tetragonal potassium platinum hydride (K2PtH4) [P42/mnm, No. 136] | r²SCAN | number of electrons in occupied 3p states per K atom 6.0 | occupied K 3p band centre relative to the VBM -12.35 eV | number of electrons in occupied 5d states per Pt atom 9.1 | occupied Pt 5d band centre relative to the VBM -0.83 eV | number of electrons in occupied 1s states per H atom 1.3 | occupied H 1s band centre relative to the VBM -1.89 eV
tetragonal intermetallic SrLa2Sn2 [P4/mbm, No. 127] | r²SCAN | number of electrons in occupied 5p states per Sn atom 3.2 | occupied Sn 5p band center relative to the Fermi level -1.80 eV
orthorhombic thorium osmium silicide (Th2OsSi3) [Fmmm, No. 69] | r²SCAN | number of electrons in occupied 3p states per Si atom 2.7 | occupied Si 3p band center relative to the Fermi level -3.53 eV
orthorhombic Al2Te2Se [Imm2, No. 44] | r2SCAN+rVV10 | number of electrons in occupied 3p states per Al atom 1.8 | number of electrons in occupied 5s states per Te atom 1.7 | occupied Te 5s band centre relative to the VBM -11.02 eV | number of electrons in occupied 5p states per Te atom 4.3 | occupied Te 5p band centre relative to the VBM -2.47 eV | number of electrons in occupied 4p states per Se atom 4.6
hexagonal barium platinum antimonide (BaPtSb) [P-6m2, No. 187] | r2SCAN+rVV10 | number of electrons in occupied 5p states per Sb atom 4.0 | occupied Sb 5p band center relative to the Fermi level -2.55 eV
monoclinic P2S3 [P21/c, No. 14] | r2SCAN+rVV10 | number of electrons in occupied 3p states per P atom 2.9 | number of electrons in occupied 3p states per S atom 4.3 | occupied S 3p band centre relative to the VBM -2.97 eV
monoclinic rubidium copper iodide (Rb2CuI3) [C2/c, No. 15] | r2SCAN+rVV10 | number of electrons in occupied 4p states per Rb atom 6.0 | occupied Rb 4p band centre relative to the VBM -11.01 eV | number of electrons in occupied 3d states per Cu atom 9.9 | occupied Cu 3d band centre relative to the VBM -1.00 eV | number of electrons in occupied 5p states per I atom 5.6 | occupied I 5p band centre relative to the VBM -2.34 eV
hexagonal intermetallic GdAu2Zn3 [P6/mmm, No. 191] | r²SCAN | number of electrons in occupied 5d states per Gd atom 2.6 | occupied Gd 5d band center relative to the Fermi level -2.57 eV | number of electrons in occupied 4f states per Gd atom 7.0 | occupied Gd 4f band center relative to the Fermi level -5.76 eV | number of electrons in occupied 5d states per Au atom 9.7 | occupied Au 5d band center relative to the Fermi level -5.25 eV
monoclinic intermetallic PdZn11In [C2/m, No. 12] | r²SCAN | number of electrons in occupied 4d states per Pd atom 9.6 | occupied Pd 4d band center relative to the Fermi level -3.76 eV | number of electrons in occupied 3d states per Zn atom 10 | occupied Zn 3d band center relative to the Fermi level -7.91 eV | number of electrons in occupied 5s states per In atom 1.7 | occupied In 5s band center relative to the Fermi level -5.07 eV
tetragonal La8Po3O8Se [P4/mmm, No. 123] | r²SCAN | number of electrons in occupied 5d states per La atom 1.3 | occupied La 5d band centre relative to the VBM -3.63 eV | number of electrons in occupied 4f states per La atom 0.2 | occupied La 4f band centre relative to the VBM -2.93 eV | number of electrons in occupied 6p states per Po atom 4.6 | occupied Po 6p band centre relative to the VBM -1.62 eV
monoclinic intermetallic La2RuCuZn [P21/m, No. 11] | r²SCAN | number of electrons in occupied 5d states per La atom 2.3 | occupied La 5d band center relative to the Fermi level -2.00 eV | number of electrons in occupied 4f states per La atom 0.2 | occupied La 4f band center relative to the Fermi level -1.62 eV | number of electrons in occupied 4d states per Ru atom 7.4 | occupied Ru 4d band center relative to the Fermi level -2.01 eV
triclinic C10H10Br2HgN6O2 [P-1, No. 2] | r2SCAN+rVV10 | number of electrons in occupied 2p states per N atom 3.6 | occupied N 2p band centre relative to the VBM -4.76 eV | number of electrons in occupied 1s states per H atom 0.6 | occupied H 1s band centre relative to the VBM -6.75 eV | number of electrons in occupied 4p states per Br atom 5.5 | occupied Br 4p band centre relative to the VBM -1.61 eV